Simulation summary

an O vacancy near the interface of orthorhombic Hf0.5Zr0.5O2(100) on amorphous SiO2, 0.7 Å into the amorphous SiO2 from interface 2, at a site bonded to 1 Hf + 1 Si | HSE06 (remark: one site in one model) | net spin moment (charge state +1) 1 μB | shortest distance across the vacancy, Si-Hf (charge state +1) 4.16 Å | largest Hirshfeld spin of one atom, on Si (charge state +1) 0.61 μB
cubic InIrLi$_2$ [F-43m] | LAK (remark: not checked against measurements) | ballistic conductance per area (across the (001) plane) 0.663 ×10¹⁵ S/m² | ballistic conductance per area (across the (110) plane) 0.641 ×10¹⁵ S/m² | ballistic conductance per area (across the (111) plane) 0.636 ×10¹⁵ S/m² | ballistic conductance per area (mean over all planes) 0.650 ×10¹⁵ S/m²
3C-SiC [F-43m], N on C's site next to a vacancy of Si, 3C polytype, charge 0, spin 3/2, about C3v symmetry, nucleus: Si with 4 C at 1.88 to 1.89 Å, 4.6 Å from the atom with the most spin, mean of 3 alike | PBEsol on HSE06 geometries (remark: a state with opposed spins is lower; not HSE06's ground state) | net spin on the atom (in its Voronoi cell) 0.008 electrons
α-Al$_2$O$_3$, N$_{O}$-H$_{i}$ associate, charge +1, spin 1/2, about C1 symmetry, nucleus: O with 4 Al at 1.86 to 2.00 Å, 2.68 Å from the atom with the most spin | DD-PBE0 on HSE06 geometries | isotropic ¹⁷O hyperfine coupling a -6.35 MHz | axial ¹⁷O hyperfine coupling b (A∥ = a + 2b) -6.08 MHz | quadrupole coupling eQVzz/h of ¹⁷O 2.17 MHz | net spin on the atom (in its Voronoi cell) 0.032 electrons